Calculated properties

* methylated a-SiO2 representing SiOCH, with surface densities of 2.8 nm⁻² for Si-CH3 and 1.4 nm⁻² for OH, reaction Hacac → acac* + H* (by O-H scission, opening one of the surface's Si-O bonds; Hacac = acetylacetone (enol)), simulation cell cross-section 1.45 nm²: HSE06-D3(BJ)//r2SCAN+rVV10 (remark: r2SCAN+rVV10 missed its lab check on barriers; a lower path may exist; one patch of a glass that a learned potential made; the slab may have a lower form) activation barrier (from the adsorbed state) 1.73 eV, transition-state energy (relative to the separated reactants) 0.84 eV
* H-terminated Si(100)-(2×1) with one H per dimer atom, reaction Si-H* + MoO2Cl2 → Si-Cl* + MoHO2Cl (ligand's swap with surface hydrogen), periodic surface cell, 1.18 nm²: HSE06-D3(BJ)//r2SCAN+rVV10 with a CCSD(T) cluster correction (remark: not checked against measurements) activation barrier (from the adsorbed state) 1.05 eV, reverse barrier (from the adsorbed products) 0.68 eV, overall barrier (largest rise from any state to a later one, desorption included) 1.05 eV